Within r2SCAN on r2SCAN+rVV10 geometries, the adsorbed product of the step O-H* + ZnEt2 → O-ZnEt* + C2H6 on hydroxylated monoclinic HfO2(001), with 7.6 bridging OH per nm² (coverage 0.95 per nm²) (remark: the product may have lower forms) is found to have an adsorption-induced vacuum level shift ΔE_vac (relative to the surface without adsorbate) of 0.05 eV. Within r2SCAN on r2SCAN+rVV10 geometries, intact adsorbed WOCl4 on Al2O3(0001) (α phase, clean surface) (coverage 0.73 per nm²) (remark: partly dissociated, with a bond stretched by over 18%; at best metastable, as a reacted form is lower; a bond of the surface opens) is found to have an adsorption-induced vacuum level shift ΔE_vac (relative to the surface without adsorbate) of 0.37 eV. Within r2SCAN on r2SCAN+rVV10 geometries, intact adsorbed Si2Cl6 on bare, unpassivated (10-10) AlN (coverage 1.08 per nm²) (remark: at best metastable, as a reacted form is lower) is found to have an adsorption-induced vacuum level shift ΔE_vac (relative to the surface without adsorbate) of -0.61 eV. The adsorbed product of the step O-Ta(NMe2)4* + H2O → O-Ta(NMe2)3(OH)* + HNMe2 (earlier: Ta(NMe2)5 binds at O-H and loses NMe2 as HNMe2) on amorphous Ta2O5 with 4.7 OH per nm² (coverage 0.79 per nm²) was studied in r2SCAN on r2SCAN+rVV10 geometries (remark: one small patch, and a learned potential made the glass; the surface is metastable, as it has a lower form; the product may have lower forms), where its adsorption-induced vacuum level shift ΔE_vac (relative to the surface without adsorbate) equals -0.37 eV. Reacted RuO4 (turned into HO4Ru (with H from the slab, on Ge)) on Ge(100)(2×1) with 0.5 ML OH and 0.5 ML H paired on each dimer, with OH confined to one side of the row (coverage 0.78 per nm²) was studied in r2SCAN on r2SCAN+rVV10 geometries (remark: other products may be lower), where its adsorption-induced vacuum level shift ΔE_vac (relative to the surface without adsorbate) equals 0.67 eV. Intact adsorbed MeOH on hydroxylated hexagonal La2O3(0001), with 10.0 OH per nm² (coverage 0.83 per nm²) was studied in r2SCAN on r2SCAN+rVV10 geometries (remark: one of several forms of this termination; the surface is metastable, as it has a lower form; a bond of the surface opens), where its adsorption-induced vacuum level shift ΔE_vac (relative to the surface without adsorbate) equals 0.06 eV. Within r2SCAN on r2SCAN+rVV10 geometries, intact adsorbed Cl2 on pristine anatase TiO2(101) (coverage 0.86 per nm²) is found to have an adsorption-induced vacuum level shift ΔE_vac (relative to the surface without adsorbate) of -0.26 eV. The adsorbed product of the step O-Sb(NMe2)2* + H → O-Sb(NMe2)(NMeCH2)* + H2 (earlier: Sb(NMe2)3 binds at O-H and loses NMe2 as HNMe2) on (101) surface of α-cristobalite SiO2 with a single-silanol density of 4.9 nm⁻² (coverage 0.61 per nm²) was studied in r2SCAN on r2SCAN+rVV10 geometries (remark: the product may have lower forms), where its adsorption-induced vacuum level shift ΔE_vac (relative to the surface without adsorbate) equals -0.78 eV. Within r2SCAN on r2SCAN+rVV10 geometries, the adsorbed product of the step AlMe3 → AlMe2* + Me* on bare, unpassivated (110) InAs (coverage 0.64 per nm²) (remark: the product may have lower forms) is found to have an adsorption-induced vacuum level shift ΔE_vac (relative to the surface without adsorbate) of -0.10 eV. Intact adsorbed acetic acid on bare Si(111), with adatoms and rest atoms (2×2) (coverage 0.65 per nm²) was studied in r2SCAN on r2SCAN+rVV10 geometries (remark: the real surface's full reconstruction is left out; at best metastable, as a reacted form is lower; a bond of the surface opens), where its adsorption-induced vacuum level shift ΔE_vac (relative to the surface without adsorbate) equals -0.34 eV. The adsorbed product of the step WF6 → WF5* + F* on bare, unpassivated (110) GaAs (coverage 0.74 per nm²) was studied in r2SCAN on r2SCAN+rVV10 geometries (remark: the product may have lower forms), where its adsorption-induced vacuum level shift ΔE_vac (relative to the surface without adsorbate) equals 0.59 eV. The adsorbed product of the step O-H* + SiH2(NEt2)2 → O-SiH2(NEt2)* + HNEt2 on hydroxylated bixbyite In2O3(111), with 3.4 bridging OH per nm² (coverage 0.56 per nm²) was studied in r2SCAN on r2SCAN+rVV10 geometries (remark: the product may have lower forms), where its adsorption-induced vacuum level shift ΔE_vac (relative to the surface without adsorbate) equals 0.06 eV. Within r2SCAN on r2SCAN+rVV10 geometries, reacted EtSH (split into C2H5S (on Zn) and H2O (with OH from the slab, with no bond to the surface)) on hydroxylated wurtzite ZnO(10-10) slab with surface densities of 3.0 terminal OH, 3.0 bridging OH and 3.0 H2O per nm² (coverage 0.75 per nm²) (remark: other products may be lower) is found to have an adsorption-induced vacuum level shift ΔE_vac (relative to the surface without adsorbate) of 0.20 eV. Intact adsorbed Zr(NMe2)4 on bare β-Si3N4(0001) (coverage 0.67 per nm²) was studied in r2SCAN on r2SCAN+rVV10 geometries (remark: the surface is metastable, as it has a lower form; partly dissociated, with a bond stretched by over 18%), where its adsorption-induced vacuum level shift ΔE_vac (relative to the surface without adsorbate) equals -1.38 eV. Within r2SCAN on r2SCAN+rVV10 geometries, intact adsorbed W(CO)6 on amorphous InGaZnO4 with 6.9 OH per nm² (coverage 0.86 per nm²) (remark: one small patch, and a learned potential made the glass; the surface is metastable, as it has a lower form) is found to have an adsorption-induced vacuum level shift ΔE_vac (relative to the surface without adsorbate) of 0.18 eV. Within r2SCAN on r2SCAN+rVV10 geometries, reacted AlMe2Cl (split into CH2AlCl (on C), CH3 (on C) and H (on C)) on bare diamond(100) with an (2×1) reconstruction of symmetric dimers (coverage 0.99 per nm²) (remark: other products may be lower) is found to have an adsorption-induced vacuum level shift ΔE_vac (relative to the surface without adsorbate) of -0.57 eV. Within r2SCAN on r2SCAN+rVV10 geometries, the adsorbed product of the step O-H* + AlEt3 → O-AlEt2* + C2H6 on hydroxylated monoclinic ZrO2(001), with 7.5 bridging OH per nm² (coverage 0.93 per nm²) (remark: the product may have lower forms) is found to have an adsorption-induced vacuum level shift ΔE_vac (relative to the surface without adsorbate) of 0.26 eV.